When K2Ni4GeP3 in Pm is calculated with r2SCAN+rVV10, the V/N is 19.0 Å³ per atom.